DFT results

formula  space group  case  method  remark  result
quartz (silica)  No. 154  B–B complex (B$_{\mathrm{Si}}$–B$_{\mathrm{Si}}$), charge -1, spin 1/2, about C1 symmetry, nucleus: O with 1 B at 1.43 Å and 1 Si at 1.59 Å, 2.39 Å from the atom with the most spin  DD-PBE0 on HSE06 geometries  -  isotropic ¹⁷O hyperfine coupling a -8.53 MHz; axial ¹⁷O hyperfine coupling b (A∥ = a + 2b) -7.98 MHz; quadrupole coupling eQVzz/h of ¹⁷O -6.70 MHz; net spin on the atom (in its Voronoi cell) 0.040 electrons
diamond cubic silicon  -  O–vacancy complex (O$_{\mathrm{i}}$–Vac$_{\mathrm{Si}}$), charge -1, spin 1/2, about C2v symmetry, nucleus: O with 2 Si at 1.68 Å, part of the defect, 3.05 Å from the atom with the most spin  PBEsol on HSE06 geometries  -  isotropic ¹⁷O hyperfine coupling a 4.90 MHz; axial ¹⁷O hyperfine coupling b (A∥ = a + 2b) -0.33 MHz; quadrupole coupling eQVzz/h of ¹⁷O -6.21 MHz; net spin on the atom (in its Voronoi cell) 0.017 electrons
monoclinic zirconium dioxide  -  substitutional Fe impurity at the Zr site (Fe$_{\mathrm{Zr}}$), charge 0, spin 2, about C1 symmetry, nucleus: O with 1 Fe at 2.02 Å and 3 Zr at 2.19 to 2.54 Å, 2.02 Å from the atom with the most spin  DD-PBE0 on HSE06 geometries  the ground state is unsure  isotropic ¹⁷O hyperfine coupling a -4.73 MHz; axial ¹⁷O hyperfine coupling b (A∥ = a + 2b) 1.71 MHz; quadrupole coupling eQVzz/h of ¹⁷O -4.24 MHz; net spin on the atom (in its Voronoi cell) 0.017 electrons
monoclinic HfO2  P21/c  La on Hf's site next to interstitial H, charge +1, spin 1/2, about C1 symmetry, nucleus: O with 2 Hf at 2.05 to 2.10 Å, 1 O at 2.09 Å and 1 La at 2.34 Å, with the most spin  DFT-HSE06  -  isotropic ¹⁷O hyperfine coupling a -58.5 MHz; axial ¹⁷O hyperfine coupling b (A∥ = a + 2b) -80.2 MHz; quadrupole coupling eQVzz/h of ¹⁷O -8.05 MHz; field-gradient asymmetry η 0.32; net spin on the atom (in its Voronoi cell) 0.483 electrons; net s spin on the atom (in its PAW sphere) 0.010 electrons
C-type yttria  -  oxygen divacancy (Vac$_{\mathrm{O}}$–Vac$_{\mathrm{O}}$), charge +1, spin 1/2, about C2 symmetry, nucleus: O with 4 Y at 2.18 to 2.35 Å, 5.45 Å from the atom with the most spin, mean of 2 alike  r2SCAN on HSE06 geometries  in a test radical the isotropic part was over 25% off the all-electron value  isotropic ¹⁷O hyperfine coupling a -6.88 MHz; axial ¹⁷O hyperfine coupling b (A∥ = a + 2b) -1.07 MHz
bixbyite indium(III) oxide  No. 206  N–N complex (N$_{\mathrm{O}}$–N$_{\mathrm{O}}$), charge +3, spin 1/2, about C1 symmetry, nucleus: O with 4 In at 2.12 to 2.23 Å, 2.82 Å from the atom with the most spin  r2SCAN on HSE06 geometries  in a test radical the isotropic part was over 25% off the all-electron value  isotropic ¹⁷O hyperfine coupling a -2.06 MHz; axial ¹⁷O hyperfine coupling b (A∥ = a + 2b) -4.17 MHz
β-Ga2O3  C2/m  C on O's site next to C on O's site, charge -1, spin 1/2, on the O site with 3 Ga at a mean 1.87 Å and the O site with 3 Ga at a mean 1.87 Å, about C2h symmetry, nucleus: O with 4 Ga at 1.86 to 2.25 Å, 2.8 Å from the atom with the most spin, mean of 4 alike  PBEsol on HSE06 geometries  -  isotropic ¹⁷O hyperfine coupling a 0.98 MHz; axial ¹⁷O hyperfine coupling b (A∥ = a + 2b) -1.46 MHz; quadrupole coupling eQVzz/h of ¹⁷O 3.15 MHz; net spin on the atom (in its Voronoi cell) 0.008 electrons
sapphire (aluminum oxide)  -  vacancy–C complex (Vac$_{\mathrm{Al}}$–C$_{\mathrm{Al}}$), charge 0, spin 1, about C1 symmetry, nucleus: O with 4 Al at 1.85 to 2.07 Å, 2.45 Å from the atom with the most spin  DFT-HSE06  the ground state is unsure  isotropic ¹⁷O hyperfine coupling a -9.82 MHz; axial ¹⁷O hyperfine coupling b (A∥ = a + 2b) -11.3 MHz; net spin on the atom (in its Voronoi cell) 0.129 electrons; net s spin on the atom (in its PAW sphere) 0.003 electrons; net p spin on the atom (in its PAW sphere) 0.114 electrons
zircon-type hafnium silicate  -  H–H complex (H$_{\mathrm{i}}$–H$_{\mathrm{i}}$), charge -1, spin 1/2, about C2 symmetry, nucleus: O with 1 Si at 1.64 Å and 2 Hf at 2.12 to 2.31 Å, 1.98 Å from the atom with the most spin, mean of 2 alike  PBEsol on HSE06 geometries  this charge is never the stable one  isotropic ¹⁷O hyperfine coupling a -22.4 MHz; axial ¹⁷O hyperfine coupling b (A∥ = a + 2b) -8.89 MHz; net spin on the atom (in its Voronoi cell) 0.051 electrons
Si2N2O  Cmc21  Cu on Si's site, charge +1, spin 2, about C1 symmetry, nucleus: O with 1 Si at 1.61 Å and 1 Cu at 1.78 Å, 1.78 Å from the atom with the most spin  DD-PBE0 on HSE06 geometries  -  isotropic ¹⁷O hyperfine coupling a -10.8 MHz; axial ¹⁷O hyperfine coupling b (A∥ = a + 2b) 4.46 MHz; net spin on the atom (in its Voronoi cell) 0.197 electrons
monoclinic IGZO (InGaZnO$_4$)  No. 10  vacancy–W complex (Vac$_{\mathrm{Zn}}$–W$_{\mathrm{In}}$), Ga and Zn ordered in rows, charge +2, spin 1/2, on the In site with 6 O at a mean 2.19 Å, about C1 symmetry, nucleus: O with 1 Ga at 1.87 Å and 1 Zn at 2.00 Å, with the most spin  DFT-HSE06  not fully relaxed  isotropic ¹⁷O hyperfine coupling a -45.3 MHz; axial ¹⁷O hyperfine coupling b (A∥ = a + 2b) -128 MHz; quadrupole coupling eQVzz/h of ¹⁷O -14.2 MHz; field-gradient asymmetry η 0.42; net spin on the atom (in its Voronoi cell) 0.866 electrons; net s spin on the atom (in its PAW sphere) 0.012 electrons
rutile SnO2  P42/mnm  N on O's site next to interstitial H, charge +1, spin 1/2, about Cs symmetry, nucleus: O with 3 Sn at 2.07 to 2.09 Å and 1 H at 2.32 Å, 2.92 Å from the atom with the most spin, mean of 2 alike  r2SCAN on HSE06 geometries  a lower, rearranged state exists; in a test radical the isotropic part was over 25% off the all-electron value  isotropic ¹⁷O hyperfine coupling a -3.47 MHz; axial ¹⁷O hyperfine coupling b (A∥ = a + 2b) -3.13 MHz
monoclinic HZO (HfZrO$_4$)  No. 7  zirconium–oxygen divacancy (Vac$_{\mathrm{Zr}}$–Vac$_{\mathrm{O}}$), polar orthorhombic phase, Hf and Zr in alternate (001) planes, charge -1, spin 1/2, on the O site with 1 Hf and 2 Zr at a mean 2.11 Å, about C1 symmetry, nucleus: O with 2 Zr at 2.07 to 2.15 Å, 1 Hf at 2.19 Å and 1 O at 2.21 Å, 2.21 Å from the atom with the most spin  DFT-HSE06  this charge is never the stable one  isotropic ¹⁷O hyperfine coupling a -54.1 MHz; axial ¹⁷O hyperfine coupling b (A∥ = a + 2b) -44.8 MHz; quadrupole coupling eQVzz/h of ¹⁷O -3.81 MHz; field-gradient asymmetry η 0.21; net spin on the atom (in its Voronoi cell) 0.270 electrons; net s spin on the atom (in its PAW sphere) 0.008 electrons
hexagonal lanthana  No. 164  O interstitial (O$_{\mathrm{i}}$), charge -1, spin 1/2, about C2h symmetry, nucleus: O with 6 O at 2.45 to 2.63 Å and 6 La at 2.65 to 2.69 Å, part of the defect and with the most spin  PBEsol on HSE06 geometries  this charge is never the stable one  isotropic ¹⁷O hyperfine coupling a -24.2 MHz; axial ¹⁷O hyperfine coupling b (A∥ = a + 2b) -89.9 MHz; quadrupole coupling eQVzz/h of ¹⁷O -10.3 MHz; net spin on the atom (in its Voronoi cell) 0.601 electrons
tetragonal STO  No. 140  substitutional Al impurity at the Ti site (Al$_{\mathrm{Ti}}$), charge 0, spin 1/2, about C1 symmetry, nucleus: O with 1 Al at 1.91 Å, 1 Ti at 1.91 Å and 3 Sr at 2.74 to 2.78 Å, 2.62 Å from the atom with the most spin  DFT-HSE06  this charge is never the stable one; some of the distortion may be the host's own  isotropic ¹⁷O hyperfine coupling a -11.5 MHz; axial ¹⁷O hyperfine coupling b (A∥ = a + 2b) -11.7 MHz; net spin on the atom (in its Voronoi cell) 0.067 electrons; net s spin on the atom (in its PAW sphere) 0.002 electrons; net p spin on the atom (in its PAW sphere) 0.061 electrons
zincite (zinc oxide)  -  substitutional As impurity at the O site (As$_{\mathrm{O}}$), charge 0, spin 1/2, about Cs symmetry, nucleus: O with 4 Zn at 1.96 to 1.98 Å, 3.3 Å from the atom with the most spin, mean of 2 alike  DFT-HSE06  -  isotropic ¹⁷O hyperfine coupling a -10.9 MHz; axial ¹⁷O hyperfine coupling b (A∥ = a + 2b) -4.35 MHz; quadrupole coupling eQVzz/h of ¹⁷O -0.96 MHz; field-gradient asymmetry η 0.70; net spin on the atom (in its Voronoi cell) 0.026 electrons; net s spin on the atom (in its PAW sphere) 0.002 electrons